First-principles data

formula  space group  system  method  remark  result
Si3H8/CoSi2(111) (Si-terminated) with 3.4 EtCp/nm² preadsorbed  -  1.49 nm² cell  optB88-vdW//rev-vdW-DF2  the same calculation in rev-vdW-DF2 missed its lab check on clean surfaces; the layer has a lower arrangement that the search missed; the clean surface's cell may differ in width  change in adsorption energy relative to the clean surface (positive = weaker binding) 0.00 eV
non-crystalline In–Ga–Zn oxide with [In]:[Ga]:[Zn] = 3:1:1  -  O atom (bonded to 3 In and 1 Ga; 3.99 Å from the defect) at an O vacancy holding one H (charge +1; as H on metal; the missing O was bonded to 2 In and 1 Ga; nearest metals Ga at 1.8 Å, In at 2.1 Å, In at 2.6 Å, In at 3.2 Å and In at 3.7 Å)  DFT (r2SCAN)  such values missed their lab check; a learned potential made the glass  ¹⁷O C_Q -2.05 MHz; quadrupolar asymmetry parameter ηQ 0.60
gas-phase dissociation CoH(iPr-amd)⁻ → Co(iPr-amd)⁻ + H  -  iPr-amd: N,N'-diisopropylacetamidinato  ωB97M-V//ωB97X-D3(BJ)  not checked against measurements; a ground state's spin is unsure  0 K dissociation energy 3.34 eV
baddeleyite-type hafnium dioxide  -  N–Ti complex (N_i–Ti_Hf), charge +2, spin 1/2, about C1 symmetry, nucleus: O with 1 N at 1.36 Å, 1 Ti at 2.22 Å and 2 Hf at 2.29 to 2.40 Å, 1.36 Å from the atom with the most spin  r2SCAN on HSE06 geometries  in a test radical the isotropic part was over 25% off the all-electron value  isotropic ¹⁷O hyperfine constant A_iso -22.7 MHz; A_dip(¹⁷O) (A∥ = A_iso + 2A_dip) -22.1 MHz
corundum (aluminium oxide)  -  Si substituting for Al (SiAl), net spin 0 μB at charge +1 and 1 μB at charge 0  HISS  one charge is never the lowest (negative U); this method missed its lab check  transition level ε(+/0) measured from the VBM 8.39 eV; transition level ε(+/0) measured down from the CBM 1.05 eV
O vacancy close to the Ge(001)/SiO2 interface  -  0.5 Å into the amorphous SiO2 from interface 1, total charge +1, reaction: Si-H-Ge → Si-Ge + H on a nearby anion  HSE06 + transition-state theory with a kT/h prefactor  one path at one site in one model; the products have a lower arrangement; not checked against measurements  decadic logarithm of the ZPVE-corrected rate constant of the reverse reaction in s⁻¹ at 125 °C -8.7; decadic logarithm of the ZPVE-corrected rate constant of the reverse reaction in s⁻¹ at 400 °C 0.4
amorphous Ga-Zn oxide (Ga:Zn = 1:1)  -  Ga atom (neighbours O at 1.80, 1.87 and 1.94 Å; H at 1.61 Å; nearest metal Ga at 3.19 Å; 1.61 Å from the defect) at an O vacancy holding two H (charge +2; as one H on metal and a hydroxyl; the missing O was bonded to 2 Ga and 1 Zn; nearest metals Ga at 1.8 Å, Zn at 2.2 Å, Ga at 2.9 Å, Zn at 3.1 Å and Ga at 3.2 Å)  DFT (r2SCAN)  such values missed their lab check; a learned potential made the glass  ⁷¹Ga quadrupole coupling C_Q (eQV_zz/h) 15.5 MHz; quadrupolar asymmetry parameter ηQ 0.79
Be-doped GaSb (F-43m, 5.5×10²⁰ cm⁻³, 3.12% of Ga sites substituted)  -  periodic array of neutral dopants, at the undoped r2SCAN+rVV10 lattice, no spin-orbit coupling  LAK on r2SCAN geometries  not checked against measurements  p/NA 1
InSb (F-43m) with S on 6.25% of the Sb sites (9.0×10²⁰ cm⁻³)  -  periodic array of neutral dopants, at the undoped r2SCAN+rVV10 lattice, no spin-orbit coupling  HSE06 on r2SCAN geometries  this method missed its lab check; the Fermi level is uncertain; the sampled k-points may miss some valleys  Fermi energy EF above the valence-band maximum (VBM) 1.271 eV; blue shift of the absorption edge 1.054 eV
baddeleyite (zirconium oxide)  -  O self-interstitial (O_i), net spin 1 μB at charge -1 and 0 μB at charge -2  DFT (r2SCAN)  one charge is never the lowest (negative U); from an extrapolated curve; such values missed their lab check  Franck–Condon relaxation energy in charge state -1 after a vertical transition from charge state -2 1.30 eV; dimensionless Huang–Rhys coupling constant S for the defect relaxing in charge state -1 from its charge -2 geometry 40
HfSiO4  I41/amd  Ti on Hf's site, charge +1, spin 1/2, about C1 symmetry, nucleus: Hf with 8 O at 2.06 to 2.32 Å, 2.13 Å from the atom with the most spin  hybrid DFT (HSE06)  -  net spin within the atom's Voronoi cell -0.013 electrons; atomic s spin population ρs (PAW sphere) -0.001 electrons; site-projected net spin of p character (PAW sphere) -0.001 electrons; d-orbital spin population in the atom's PAW sphere -0.013 electrons
Mo(PF3)6 adsorbed on PF3-precovered Mo(110) with 1.7 PF3 per nm²  -  1.75 nm² cell  r2SCAN+rVV10//rev-vdW-DF2  the same calculation in rev-vdW-DF2 missed its lab check on clean surfaces  adsorption energy ΔE_ads (exothermic negative) -0.82 eV; change in adsorption energy relative to the clean surface (positive = weaker binding) -0.16 eV